monoclinic IrCoYb2O6 in C2/m by r2SCAN+U => volume 12 Å³ per atom
tetragonal CuY5 in P4/mmm by r²SCAN => volume 29 Å³ per atom
monoclinic Pt4RhHf in C2/m by r²SCAN => volume 16 Å³ per atom
monoclinic Fe3Co5Li8O16 in P2/m by r2SCAN+U => volume 9 Å³ per atom